- trigonal CuPdAu$_{7}$ in P$\bar{3}$1m, #162: TM (remark: doubtful: it includes the strain energy of another functional's geometry) relative energy E$_{rel}$ (reference: P312 ordering) 7.749 meV/atom
- trigonal RbLiPtF$_{6}$ in P$\bar{3}$1c, #163: HSEsol+SOC (remark: doubtful: it includes the strain energy of another functional's geometry) relative energy E$_{rel}$ (reference: P312 ordering) 0.021 meV/atom
- trigonal CsSnBiBr$_{6}$ in P$\bar{3}$1c, #163: DFT-PBEsol relative energy E$_{rel}$ (reference: P312 ordering) -0.145 meV/atom, direction-averaged hole mass m$_{h}$ (harmonic mean) 5.326 m_e
- trigonal HfSnPtS$_{6}$ in P$\bar{3}$1m, #162: PET-MAD-S 1.6 (machine-learned potential) (remark: doubtful: it includes the strain energy of another functional's geometry) relative energy E$_{rel}$ (reference: P312 ordering) -10.06 meV/atom
- trigonal YZrSbO$_{6}$ in P$\bar{3}$1m, #162: hybrid DFT (HSE06) relative energy E$_{rel}$ (reference: P312 ordering) 17.71 meV/atom
- trigonal SrRuFeO$_{6}$ in P$\bar{3}$1m, #162: hybrid DFT (HSE06) (remark: not the ground state; doubtful: it includes the strain energy of another functional's geometry) relative energy E$_{rel}$ (reference: P312 ordering) 107.0 meV/atom
- CsCaBiBr6 in P-31m: DFT-PBEsol relative energy E$_{rel}$ (reference: P312 ordering) 59.85 meV/atom
- trigonal BaIrAlO$_{6}$ in P$\bar{3}$1c, #163: DFT-PBEsol relative energy E$_{rel}$ (reference: P312 ordering) -0.016 meV/atom
- trigonal BaOsGeO$_{6}$ in P$\bar{3}$1c, #163: DFT-PBEsol relative energy E$_{rel}$ (reference: P312 ordering) -0.375 meV/atom